First-principles data

The (301) surface of Sc2CuSi2 (P4/mbm) was studied in r²SCAN, where its surface energy equals 1.53 J m⁻².
The (010) surface of CoZnGa (Pmmm) was studied in r²SCAN, where its surface energy equals 1.83 J m⁻².
Within r²SCAN, the (0001) surface of Ba3ZnO4 (R-3c) is found to have a surface energy of 0.53 J m⁻².
The (210) surface of strontianite (SrCO3) (Pnma) was studied in r²SCAN, where its surface energy equals 0.55 J m⁻².
Within r2SCAN+rVV10, the (100) surface of monoclinic K2TeBr6 (P21/c) is found to have a surface energy of 0.17 J m⁻².
The (310) surface of K3SbS4 (I-43m) was studied in r²SCAN (remark: perhaps lowered by a distortion), where its surface energy equals 0.40 J m⁻².
The (010) surface of Ti2NbTl (Cmcm) was studied in r²SCAN, where its surface energy equals 1.68 J m⁻².
Within r²SCAN, the (10-12) surface of Hf2TiC3 (P-3m1) is found to have a surface energy of 1.80 J m⁻².
Within r2SCAN+rVV10, the (0001) surface of CsDyO2 (P6_3/mmc) is found to have a surface energy of 0.52 J m⁻².
The (110) surface of Hg2ZnTeS2 (Cmc2_1) was studied in r2SCAN+rVV10, where its surface energy equals 0.33 J m⁻².
The (001) surface of AgCuI2 (I-42d) was studied in r2SCAN+rVV10, where its surface energy equals 0.26 J m⁻².
Within GGA-PBEsol, the (01-12) surface of HfMnSb2 (P-3m1) is found to have a surface energy of 1.08 J m⁻².
Within r2SCAN+rVV10, the (120) surface of Cd4Te3Se (Pmn2_1) is found to have a surface energy of 0.35 J m⁻².
Within r²SCAN, the (001) surface of V5Pt (C2/m) is found to have a surface energy of 2.86 J m⁻².
Within r²SCAN, the (011) surface of MnFeGe2 (P21) is found to have a surface energy of 0.95 J m⁻².
Within r²SCAN, the (102) surface of SrPd2Ge2 (I4/mmm) is found to have a surface energy of 0.91 J m⁻².
The (101) surface of MnNi3Ga (Immm) was studied in r²SCAN, where its surface energy equals 2.24 J m⁻².
The (110) surface of TaGaAl2 (I4/mmm) was studied in r²SCAN, where its surface energy equals 1.85 J m⁻².
Within r²SCAN, the (0001) surface of Cu3Ti3S8 (R-3m) is found to have a surface energy of 0.32 J m⁻².
The (12-32) surface of Sc3GaO6 (R-3) was studied in r²SCAN, where its surface energy equals 1.57 J m⁻².
The (101) surface of Sc2Ti3Si4 (Pnma) was studied in r²SCAN, where its surface energy equals 1.78 J m⁻².
Within r²SCAN, the (112) surface of YAu2 (I4/mmm) is found to have a surface energy of 1.19 J m⁻².
The (0001) surface of Ca3HgBi2 (P-3m1) was studied in r²SCAN, where its surface energy equals 0.44 J m⁻².
Within r²SCAN, the (011) surface of SrCaMgP2 (Cmc2_1) is found to have a surface energy of 0.88 J m⁻².